Calculated properties

A phosphorus-for-germanium substitution in Y6Ge2SnSe3 (space group P-1) (1 in 6) was studied in GGA-PBEsol, where its density of states within about 0.4 eV of the Fermi level equals 0.271 states/eV per atom.

A neutral missing iodine atom (site 3 of 3) in ordered Rb0.8K0.2I (space group Immm) (30-atom cell) was studied in r²SCAN, where its net spin moment of the cell equals 1 μB and its largest spin moment on one atom equals 0.026 μB.

Within r²SCAN, NiCu2 (space group P-3m1) is found to have a volume of 11.0 Å³/atom.

Within r²SCAN, a neutral missing arsenic atom in Ga6N2P3As (space group P3m1) (48-atom cell, from the pure elements) (remark: doubtful) is found to have a formation energy of 2.45 eV.

Within r²SCAN, an oxygen-for-nitrogen substitution (site 1 of 3) in sodium tricyanomethanide (space group P-1) (1 in 18) is found to have a net spin moment of the cell of 1 μB and a largest spin moment on one atom of 0.201 μB.

Within r²SCAN, Nb16ZrV (space group C2/m) is found to have a density of states within about 0.4 eV of the Fermi level of 1.417 states/eV per atom and an energy of mixing from Nb8V and Nb8Zr in the I4/mmm structure of 12.96 meV/atom.

A bromine-for-tellurium substitution in Pb3S2Te (space group P-1) (1 in 4) was studied in HSE, where its calculated widest gap near the Fermi level equals 0.820 eV and its calculated gap between filled and empty levels equals 0.000 eV.

Sn substituting for In (site 1 of 3) in In3GaAl3P7 (space group R3m) (1 in 9) was studied in HSE, where its substitution energy equals 1.67 eV.

ordered Rb0.5K2.5P (space group P3m1) was studied in HISS (remark: doubtful), where its hole mass (harmonic mean over directions) equals 2.067 m_e.

RhCu5 (space group P4/mmm) was studied in r2SCAN+SOC, where its density of states within about 0.2 eV of the Fermi level equals 0.616 states/eV per atom.

Within mBEEF, the RhCo2Ni2Al5(110) surface (space group P4/mmm) (8.1 Å film) is found to have a magnetic moment of 0.14 μB/atom.

Within GGA-PBEsol, Ag2HgSiS3Te (space group Cm) is found to have a shear modulus (Hill average) of 16.15 GPa, a Young's modulus (Hill average) of 43.56 GPa, a Poisson's ratio (Hill average) of 0.348, a longitudinal speed of sound in a polycrystal of 3.426 km/s and a transverse speed of sound in a polycrystal of 1.653 km/s.

Within HISS, EuIrSn2 (space group Cmcm) is found to have a calculated band gap of 0.00 eV.

Within HSE, Al3InPSb3 (space group Pm) (remark: doubtful: it includes the strain energy of another functional's geometry) is found to have an energy of mixing from Al4PSb3 and In4PSb3 in the R3m structure of -5.422 meV/atom.

the Ir4Rh5(110) surface (space group I4/mmm) (11.4 Å film) was studied in PET-OMat-S (machine-learned potential), where its surface energy equals 2.80 J/m2.

A sulfur-for-oxygen substitution (5-fold site) in Ti4O5 (space group I4/m) (1 in 20) was studied in GGA-PBEsol, where its density of states within about 0.4 eV of the Fermi level equals 0.476 states/eV per atom.